Compound & Case & Method & Remark & lg(k$_{fwd}$/s⁻¹) at 200 °C & lg(k$_{fwd}$/s⁻¹) at 300 °C & lg(k$_{fwd}$/s⁻¹) at 400 °C \\
\hline
HCOOH* → CHOH* + O* step on the (0001) facet of Ru precovered with 1.3 DMPD per nm² & 1.59 nm² cell, dmpd: 2,4-dimethylpentadienyl & harmonic transition-state theory on rev-vdW-DF2 & this method missed its lab check on clean surfaces' barriers & 5.7 & 6.9 & 7.7 \\